{"formula": "Ba2Sn2O5S", "sg": "Pmmm", "xc": "GGA-PBE", "remark": "doubtful", "DOS near EF (about ±0.2 eV) [states/eV per atom]": 0.058}
{"formula": "PdPt3GeSi3", "sg": "Pm, No. 6", "xc": "GGA-PBE", "DOS near EF (about ±0.2 eV) [states/eV per atom]": 0.256}
{"formula": "WNaO2", "sg": "R-3m, No. 166", "xc": "r²SCAN", "DOS near EF (about ±0.2 eV) [states/eV per atom]": 0.214, "mean magnitude of the group velocity on the Fermi surface [10⁵ m/s]": 7.433}
{"formula": "D023 ZrAl3", "sg": "I4/mmm", "case": "at 7.5 GPa", "xc": "LDA", "DOS near EF (about ±0.2 eV) [states/eV per atom]": 0.252}
{"formula": "Li6CSe", "sg": "P-6m2", "case": "at 6 GPa", "xc": "r²SCAN", "DOS near EF (about ±0.2 eV) [states/eV per atom]": 0.090}
{"formula": "Cu3Se2", "sg": "P-421m, No. 113", "xc": "PBE+D4", "DOS near EF (about ±0.2 eV) [states/eV per atom]": 0.837}
{"formula": "ZnMo3Ta3Ge", "sg": "R3, No. 146", "case": "+2.4% axial strain in the [0001] direction", "xc": "GGA-PBEsol", "DOS near EF (about ±0.2 eV) [states/eV per atom]": 0.821}
{"formula": "CuK4As2", "sg": "R-3m, No. 166", "xc": "LAK", "DOS near EF (about ±0.2 eV) [states/eV per atom]": 0.377, "spin polarisation of the electronic states near the Fermi level [%]": -96.24, "largest on-site spin moment [μ_B]": 0.190}
{"formula": "ZnPrPO", "sg": "R-3m, No. 166", "case": "fixed GdZnPO cell", "xc": "GGA-PBEsol", "DOS near EF (about ±0.2 eV) [states/eV per atom]": 1.620, "spin polarisation of the electronic states near the Fermi level [%]": 100, "largest on-site spin moment [μ_B]": 1.845}
{"formula": "WTiCN", "sg": "R3m, No. 160", "xc": "LDA (VWN)", "DOS near EF (about ±0.2 eV) [states/eV per atom]": 0.343, "mean magnitude of the group velocity on the Fermi surface [10⁵ m/s]": 6.051}
{"formula": "ScZnTlC2", "sg": "P-4m2", "case": "at 10 GPa", "xc": "LDA", "remark": "doubtful", "DOS near EF (about ±0.2 eV) [states/eV per atom]": 0.108}
{"formula": "Co2Mn", "sg": "P-3m1, No. 164", "xc": "LDA", "DOS near EF (about ±0.2 eV) [states/eV per atom]": 1.563, "mean magnitude of the group velocity on the Fermi surface [10⁵ m/s]": 2.837}